DFT results

r²SCAN predicts that a (101)-oriented tetragonal Ni16Nb6Ge3As4 surface (space group I4/mmm) (no spin) has a γ_surf of 1.74 J m⁻².
r²SCAN gives a (130)-oriented tetragonal Ga2Mg2BaN4 surface (space group P4/m) a γ_surf of 1.10 J m⁻².
r²SCAN predicts that the (130) surface of LaBiAl2O6 (space group Cmc21) has a γ_surf of 1.38 J m⁻².
r²SCAN gives a (0001)-oriented trigonal CrIn28Mg3N32 surface (space group P3m1) (no spin) (remark: may be polar) a γ_surf of 1.88 J m⁻².
r2SCAN+rVV10 gives a (110)-oriented monoclinic SnPbK2Br2Cl4 surface (space group P21/c) a γ_surf of 0.24 J m⁻².
r2SCAN+rVV10 gives a (0001)-oriented trigonal WB2S4 surface (space group P3m1) a γ_surf of 0.18 J m⁻².
r²SCAN predicts that a (10-1)-oriented monoclinic Ti5PdSi12O36 surface (space group C2) has a γ_surf of 0.83 J m⁻².
r²SCAN predicts that a (0001)-oriented hexagonal Ti2LiSiO2 surface (space group P63/mmc) has a γ_surf of 1.12 J m⁻².
r²SCAN predicts that a (11-20)-oriented trigonal Ga2ScLu3Sr9O18 surface (space group P-3) has a γ_surf of 1.00 J m⁻².
r²SCAN predicts that a (331)-oriented cubic TaOs2Si surface (space group Fm-3m) has a γ_surf of 1.41 J m⁻².
r²SCAN gives a (12-2)-oriented monoclinic Al5BeCdAg5Te12 surface (space group C2) a γ_surf of 0.34 J m⁻².
r²SCAN gives a (110)-oriented tetragonal ZnCdP4 surface (space group P41) a γ_surf of 0.75 J m⁻².
r²SCAN predicts that a (100)-oriented α-Ga5Fe6 surface has a γ_surf of 1.71 J m⁻².
r2SCAN+rVV10 gives a (121)-oriented tetragonal In2TeSe4 surface (space group I4/m) a γ_surf of 0.43 J m⁻².
r²SCAN gives a (211)-oriented orthorhombic CoYGeO5 surface (space group Pbam) (no spin) a γ_surf of 1.63 J m⁻².
r²SCAN predicts that a (100)-oriented tetragonal Cu6Ca2Li4As4S13 surface (space group I-42m) has a γ_surf of 0.37 J m⁻².
r²SCAN predicts that a (100)-oriented L12 Rh3Nb surface has a γ_surf of 2.81 J m⁻².
r²SCAN predicts that the (041) surface of Mg2RhB6 (space group Pbam) has a γ_surf of 1.96 J m⁻².
r²SCAN predicts that a (211)-oriented tetragonal Zr3Se surface (space group P42/n) has a γ_surf of 1.46 J m⁻².
r2SCAN+rVV10 predicts that a (0001)-oriented rhombohedral Ti2SiTe2 surface (space group R-3m) has a γ_surf of 0.23 J m⁻².
r2SCAN+rVV10 predicts that a (11-2)-oriented monoclinic CdCs4Sb4As10 surface (space group C2) (remark: perhaps lowered by a distortion) has a γ_surf of 0.19 J m⁻².
r2SCAN+rVV10 gives a (0001)-oriented hexagonal Sc16Ni4KGe4Te16 surface (space group P-6m2) (no spin) a γ_surf of 0.16 J m⁻².
r²SCAN predicts that a (111)-oriented cubic AlCuYLi surface (space group F-43m) has a γ_surf of 1.23 J m⁻².
r2SCAN+rVV10 gives a (10-2)-oriented triclinic As15Te2S16Br15 surface (space group P1) a γ_surf of 0.20 J m⁻².
r²SCAN gives the (10-14) surface of Ni3Ga2Si3 (space group R-3m) (no spin) a γ_surf of 1.22 J m⁻².
r2SCAN+rVV10 predicts that a (331)-oriented beta-lead(II) fluoride surface has a γ_surf of 0.39 J m⁻².
r²SCAN predicts that the (001) surface of Al39AsP40 (space group Cm) has a γ_surf of 1.12 J m⁻².
r²SCAN gives a (211)-oriented orthorhombic Cu2AgBa3S3F3 surface (space group Pmmn) (remark: perhaps lowered by a distortion) a γ_surf of 0.52 J m⁻².
r²SCAN gives a (110)-oriented monoclinic Sn2KI4Br surface (space group P21/c) a γ_surf of 0.10 J m⁻².
r²SCAN gives a (100)-oriented tetragonal HfNTe surface (space group P4/nmm) (remark: perhaps lowered by a distortion) a γ_surf of 0.24 J m⁻².
r²SCAN predicts that a (010)-oriented γ-cadmium(II) hydroxide surface (another cut) has a γ_surf of 0.64 J m⁻².
r²SCAN predicts that a (11-22)-oriented hexagonal Co2Hf surface (space group P63/mmc) has a γ_surf of 2.46 J m⁻².